| Formula | System | Functional | Remark | Reaction energy with each species adsorbed separately [eV] |
|---|---|---|---|---|
| reaction Al(iPr-amd)* → Al* + iPr-amd* on Cu(111) | iPr-amd: N,N'-diisopropylacetamidinate | rev-vdW-DF2 | this method puts whole depositions too far uphill | 1.78 |
| dissociation of an adsorbed C6 chain into CCCC* and C2* on the Al-terminated RuAl(100) surface | chain-C6: a chain of bare carbon atoms | optB88-vdW//rev-vdW-DF2 | not checked against measurements | 0.35 |
| the reaction SiH2Cl2* → SiHCl2* + H* on Si-terminated PtSi(011) (axes b < a < c) | - | RPBE//rev-vdW-DF2 | not checked against measurements | -1.31 |
| dissociation of adsorbed C2H5 into adsorbed CH3CH and H on Ru(10-15) | - | optB88-vdW//rev-vdW-DF2 | not checked against measurements | -0.25 |